## W4CoGaS8 (F-43m)
BEEF-vdW results
near-Fermi-level density of states (DOS, window half-width ≈ 0.4 eV): 0.536 states/eV per atom

## C14 YOs2, (0001) in-plane biaxial strain of +1.2%
r²SCAN results
unit cell dimension a: 5.335 Å
length of lattice vector c: 8.773 Å
ρ_calc: 14.42 g/cc
average nearest-neighbor distance ⟨dNN⟩: 2.779 Å
shortest center-to-vertex distance in the Y coordination polyhedron: 3.118 Å
distance from Y to its farthest first-shell neighbor: 3.291 Å
measured: unstrained YOs2 (MgZn2 type (C14), P63/mmc): a = 5.307, c = 8.786 Å

## Al3 Au1 In2 Se8 (P-4)
r²SCAN results
hole effective mass (harmonic mean over directions): 0.983 m_e
median ħω of optical transitions: 5.378 eV

## Bi4 Si1 Te7 (P-3m1), at a pressure of 8 GPa
r²SCAN+rVV10 results
relative change in volume ΔV/V0: -14.04 %